Calculated properties

Q: What does r2SCAN-D4//ωB97X-D3(BJ) give for the gas-phase dissociative electron attachment e⁻ + MeCN → CN + CH3⁻ (parent molecule: acetonitrile) (remark: not checked against measurements)?
A: The thermodynamic energy threshold E_thr at 0 K is 5.21 eV.

Q: What does RPBE//rev-vdW-DF2 give for the reaction Ru(cymene)(chd)* + O* → Ru(cyclo[C(CH(CH2)(CH3))CHCHC(CH3)CHCH])(chd)* + OH* on Ru(10-15) (chd: 1,3-cyclohexadiene, cymene: p-cymene) (remark: close to its periodic image, so may depend on the cell's size; the barrier may be far too high, as the path may not begin at the reactant's lowest pose)?
A: The activation energy relative to the separately adsorbed reactants is 2.30 eV.